Simulation summary

crystal, space group, theory, reflectivity for light of wavelength 450 nm [%], reflectivity for light of wavelength 550 nm [%], reflectivity for light of wavelength 633 nm [%], reflectivity for light of wavelength 650 nm [%]
Hf2 Mg1 Pd2, P4/mbm, r2SCAN, 52, 54, 55, 55
Al28 Ta1, I-43m, r2SCAN, 87, 87, 87, 87
Ga3 Hf2 Zn3, Pmmm, r2SCAN, 57, 55, 52, 51
ZrNi4Al8, I4/mmm, r2SCAN, 48, 49, 54, 55